First-principles data

AlGe$_{6}$Nd$_{2}$(1 1 0) (space group No. 12), terminated by 2 Ge, with Ge beneath | r2SCAN | outer atoms move out from slab middle (Ge) -0.14 Å
SrPd2As2 (space group I4/mmm), (103) surface, ending in Pd over As | r2SCAN | outer atoms move out from slab middle (Pd) -0.42 Å
Cu$_{2}$LuSi$_{2}$(0 0 1) (space group No. 139), terminated by half a plane of Lu, with Si beneath | r2SCAN | outer atoms move out from slab middle (Lu) -0.37 Å
ClOSb(0 1 0) (space group No. 14), Sb-terminated, with O beneath | r2SCAN | outer atoms move out from slab middle (Sb) -0.20 Å
Cr$_{3}$Ga(1 1 0) (space group No. 223), terminated by half a plane of Ga, with 2 Cr beneath | r2SCAN | outer atoms move out from slab middle (Ga) -0.10 Å
F$_{2}$La$_{2}$NiO$_{3}$(0 1 0) (space group No. 66), terminated by half a plane of O, with F beneath | r2SCAN+U | outer atoms move out from slab middle (O) -0.27 Å
Ga$_{2}$Se$_{4}$Sr(0 1 1) (space group No. 66), terminated by 2 Se, with Ga beneath | r2SCAN+rVV10 | outer atoms move out from slab middle (Se) 0.09 Å
CdZnS2 (space group P-4m2), (001) surface, ending in half a plane of Cd over S | r2SCAN | outer atoms move out from slab middle (Cd) -1.14 Å
BiNb$_{3}$(2 1 1) (space group No. 223), Nb-terminated, with NbBi beneath | r2SCAN | outer atoms move out from slab middle (Nb) -0.35 Å
Li3Ga2 (space group R-3m), (01-12) surface, ending in half a plane of Li over Li and Ga | r2SCAN | outer atoms move out from slab middle (Li) -0.20 Å
CdI2-type TiCl2 (space group P-3m1), (11-21) surface, ending in half a plane of Cl over half a plane of Ti, half a plane of Cl and Cl | r2SCAN+U+rVV10 | outer atoms move out from slab middle (Cl) 0.05 Å
O$_{4}$TaV(1 1 $\bar{1}$) (space group No. 14), O-terminated, with TaVO$_{2}$ beneath | r2SCAN+U | outer atoms move out from slab middle (O) -0.02 Å
monoclinic Cu$_{2}$GeS$_{3}$(0 1 0), terminated by half a plane of Cu$_{2}$S$_{2}$, with CuGeS$_{2}$ beneath | r2SCAN | outer atoms move out from slab middle (S) 0.29 Å | outer atoms move out from slab middle (Cu) -0.58 Å
Ba$_{3}$Cr$_{2}$MoO$_{9}$(10$\bar{1}$0) (space group No. 194), terminated by 2 O, with Ba$_{2}$Cr$_{2}$O$_{2}$ beneath | r2SCAN+U | outer atoms move out from slab middle (O) -0.10 Å
PRuS(1 0 0) (space group No. 14), S-terminated, with Ru beneath | r2SCAN | outer atoms move out from slab middle (S) -0.06 Å
Ag$_{3}$AsS$_{4}$(0 1 0) (space group No. 31), terminated by 2 S, with 2 Ag beneath | r2SCAN | outer atoms move out from slab middle (S) 0.11 Å